DFT results

Formula  Symmetry  Method  Elastic constant C11 [GPa]  Elastic constant C12 [GPa]  Elastic constant C13 [GPa]  Elastic constant C33 [GPa]  Elastic constant C44 [GPa]
Ag2HCl  R-3m  SevenNet-l3i5 (machine-learned potential)  52.61  67.22  52.99  112.5  6.38